{"formula": "La₂AtBr₅", "sg": "Pm, No. 6", "xc": "r²SCAN+SOC", "r2SCAN gap with the coupling [eV]": 2.51}
{"formula": "HgP", "sg": "R-3m", "xc": "r²SCAN+SOC", "r2SCAN gap with the coupling [eV]": 0.20}